[r2SCAN+rVV10] monoclinic (P21/c) Hf0.5Zr0.5O2 with Ga on 6.25% of the cation sites and compensating vacancies on 1.56% of the O sites, clamped to the polar phase's (001) plane at +2% biaxial strain, in its own lowest orientation, one quasi-random Hf15Zr15Ga2O63 cell (remark: not checked against measurements): mean static dielectric constant at fixed strain = 18.4, static permittivity normal to the film at fixed strain, with its long axis in the film's plane and its twofold axis in the film's plane = 20.6, one third of the trace of the optical dielectric tensor = 4.65, lowest principal static dielectric constant at constant strain = 15.7, middle eigenvalue of the static dielectric tensor at fixed strain = 18.8, maximum principal value of the clamped static dielectric tensor (constant strain) = 20.8
[DFT (r2SCAN)] Sm-doped tetragonal (P42/nmc) Hf0.5Zr0.5O2 with Sm on 6.25% of cation sites and compensating vacancies on 1.56% of O sites, stress-free, Hf15Zr15Sm2O63 SQS supercell, one configuration (remark: the same calculation in r2SCAN+rVV10 missed its lab check; the tetragonal cell is distorted, and is tetragonal only on average): mean static dielectric constant at fixed strain = 38.2, lowest principal static dielectric constant at constant strain = 21.8, middle eigenvalue of the static dielectric tensor at fixed strain = 42.9, maximum principal value of the clamped static dielectric tensor (constant strain) = 50.1
[hybrid DFT (HSE06)] tetragonal P42/nmc phase of ZrO2 with La (6.25% of cation sites) and Ga (6.25% of cation sites), charge-balanced by vacancies on 3.12% of the O sublattice, stress-free, Zr28La2Ga2O62 SQS supercell, one configuration (remark: the same calculation in r2SCAN+rVV10 missed its lab check; the tetragonal cell is distorted, and is tetragonal only on average): mean static dielectric constant at fixed strain = 29.9, lowest principal static dielectric constant at constant strain = 26.0, middle eigenvalue of the static dielectric tensor at fixed strain = 29.0, maximum principal value of the clamped static dielectric tensor (constant strain) = 34.7
[r2SCAN+rVV10] polar orthorhombic (Pca21) ZrO2 with Ti on 6.25% of the cation sites, (111) film at +3% biaxial strain, one quasi-random Zr30Ti2O64 cell (remark: not checked against measurements; the polar phase is strongly distorted): mean static dielectric constant at fixed strain = 35.9, through-thickness static dielectric constant at fixed strain = 38.2, one third of the trace of the optical dielectric tensor = 5.09, static relative permittivity ε_r along the long axis a at constant strain = 22.2, low-frequency dielectric constant along [010], clamped cell = 37.2, static dielectric constant along the polar c axis at fixed strain = 48.3
[DFT (LDA)] P21/c HfO2 co-doped with 6.25% Al and 3.12% Ce on the cation sublattice, charge-compensated by vacancies on 1.56% of O sites, stress-free, Hf29Al2CeO63 SQS supercell, one configuration: mean static dielectric constant at fixed strain = 18.3, lowest principal static dielectric constant at constant strain = 15.6, middle eigenvalue of the static dielectric tensor at fixed strain = 19.4, maximum principal value of the clamped static dielectric tensor (constant strain) = 19.8
[r2SCAN+rVV10] tetragonal polymorph of ZrO2 (P42/nmc) with 6.25% of its cation sites taken by Si and 6.25% by Ti, stress-free, Zr28Si2Ti2O64 SQS supercell, one configuration (remark: this method missed its lab check; the tetragonal cell is distorted, and is tetragonal only on average; the cell is held, and may deform if free): mean static dielectric constant at fixed strain = 45.5, lowest principal static dielectric constant at constant strain = 19.3, middle eigenvalue of the static dielectric tensor at fixed strain = 49.7, maximum principal value of the clamped static dielectric tensor (constant strain) = 67.6
[r2SCAN+rVV10] monoclinic (P21/c) ZrO2 with Ge on 6.25% of the cation sites, clamped to the polar phase's (111) plane at +3% biaxial strain, in its own lowest orientation, one quasi-random Zr30Ge2O64 cell (remark: not checked against measurements): mean static dielectric constant at fixed strain = 21.4, ε_⊥ at constant strain (long axis ≈55°, twofold axis ≈55° to the film normal, normal within the obtuse monoclinic angle) = 21.1, one third of the trace of the optical dielectric tensor = 4.97, lowest principal static dielectric constant at constant strain = 17.5, middle eigenvalue of the static dielectric tensor at fixed strain = 22.2, maximum principal value of the clamped static dielectric tensor (constant strain) = 24.5
[DFT (LDA)] monoclinic (P21/c) HfO2 with Ti on 9.38% of the cation sites, stress-free, one quasi-random Hf29Ti3O64 cell: mean static dielectric constant at fixed strain = 19.0, lowest principal static dielectric constant at constant strain = 15.1, middle eigenvalue of the static dielectric tensor at fixed strain = 19.9, maximum principal value of the clamped static dielectric tensor (constant strain) = 22.0
[DFT (r2SCAN)] Ba-doped tetragonal (P42/nmc) ZrO2 with Ba on 6.25% of cation sites and compensating vacancies on 3.12% of O sites, 0% biaxial strain relative to the polar phase's (001) plane, lowest-energy orientation for this phase, one Zr30Ba2O62 SQS cell (remark: the same calculation in r2SCAN+rVV10 missed its lab check; the tetragonal cell is distorted, and is tetragonal only on average; linear only in small fields): mean static dielectric constant at fixed strain = 35.6, static ε_zz at fixed strain (z along both the film normal and the fourfold axis) = 28.3, lowest principal static dielectric constant at constant strain = 28.0, middle eigenvalue of the static dielectric tensor at fixed strain = 34.1, maximum principal value of the clamped static dielectric tensor (constant strain) = 44.9
[DFT (LDA)] tetragonal P42/nmc Hf0.5Zr0.5O2, -1% biaxial strain relative to the polar phase's (111) plane, lowest-energy orientation for this phase, one Hf16Zr16O64 SQS cell (remark: the same calculation in r2SCAN+rVV10 missed its lab check; functionals disagree widely): mean static dielectric constant at fixed strain = 47.4, out-of-plane static permittivity at fixed strain, fourfold axis about 55° from the film normal = 59.5, lowest principal static dielectric constant at constant strain = 19.2, middle eigenvalue of the static dielectric tensor at fixed strain = 44.7, maximum principal value of the clamped static dielectric tensor (constant strain) = 78.4
[DFT (LDA)] calcium-doped Hf0.5Zr0.5O2, monoclinic P21/c polymorph, 3.12% cation-site substitution, 1.56% of O sites vacant as compensation, +1% biaxial strain relative to the polar phase's (111) plane, lowest-energy orientation for this phase, one Zr16Hf15CaO63 SQS cell (remark: not checked against measurements): mean static dielectric constant at fixed strain = 19.3, ε_⊥ at constant strain (long axis ≈55°, twofold axis ≈55° to the film normal, normal within the obtuse monoclinic angle) = 20.5, one third of the trace of the optical dielectric tensor = 5.27, lowest principal static dielectric constant at constant strain = 17.1, middle eigenvalue of the static dielectric tensor at fixed strain = 19.8, maximum principal value of the clamped static dielectric tensor (constant strain) = 21.1
[DFT (LDA)] P21/c monoclinic phase of HfO2 with Si dopants occupying 6.25% of cation sites, -3% biaxial strain relative to the polar phase's (001) plane, lowest-energy orientation for this phase, one Hf30Si2O64 SQS cell (remark: not checked against measurements): mean static dielectric constant at fixed strain = 17.1, out-of-plane static dielectric constant (constant strain, long axis parallel to the film normal, twofold axis perpendicular to it) = 14.6, one third of the trace of the optical dielectric tensor = 4.97, lowest principal static dielectric constant at constant strain = 14.4, middle eigenvalue of the static dielectric tensor at fixed strain = 17.9, maximum principal value of the clamped static dielectric tensor (constant strain) = 19.0
[r2SCAN+rVV10] vacancy-compensated Mg-doped Pca2₁ Hf0.5Zr0.5O2, Mg on 3.12% of cation sites and vacancies on 1.56% of O sites, (111) film, in-plane biaxial strain -2%, a single quasi-random Zr16Hf15MgO63 configuration (remark: not checked against measurements): mean static dielectric constant at fixed strain = 22.0, through-thickness static dielectric constant at fixed strain = 23.4, one third of the trace of the optical dielectric tensor = 4.83, static relative permittivity ε_r along the long axis a at constant strain = 18.9, low-frequency dielectric constant along [010], clamped cell = 22.8, static dielectric constant along the polar c axis at fixed strain = 24.3
[DFT-PBEsol] monoclinic P21/c ZrO2 co-doped with Y (12.5%) and Mo (6.25%) on the cation sublattice, stress-free, Zr26Y4Mo2O64 SQS supercell, one configuration: mean static dielectric constant at fixed strain = 22.2, lowest principal static dielectric constant at constant strain = 17.6, middle eigenvalue of the static dielectric tensor at fixed strain = 23.3, maximum principal value of the clamped static dielectric tensor (constant strain) = 25.6
[DFT (LDA)] tetragonal polymorph of HfO2 (P42/nmc) with 3.12% of its cation sites taken by La and 3.12% by Nb, stress-free, Hf30LaNbO64 SQS supercell, one configuration (remark: the same calculation in r2SCAN+rVV10 missed its lab check; the tetragonal cell is distorted, and is tetragonal only on average): mean static dielectric constant at fixed strain = 30.3, lowest principal static dielectric constant at constant strain = 19.8, middle eigenvalue of the static dielectric tensor at fixed strain = 34.4, maximum principal value of the clamped static dielectric tensor (constant strain) = 36.6
[hybrid DFT (HSE06)] tetragonal (P42/nmc) HfO2 with Al on 12.5% of the cation sites and compensating vacancies on 3.12% of the O sites, stress-free, one quasi-random Hf28Al4O62 cell (remark: the same calculation in r2SCAN+rVV10 missed its lab check; the tetragonal cell is distorted, and is tetragonal only on average): mean static dielectric constant at fixed strain = 27.8, lowest principal static dielectric constant at constant strain = 17.8, middle eigenvalue of the static dielectric tensor at fixed strain = 27.2, maximum principal value of the clamped static dielectric tensor (constant strain) = 38.4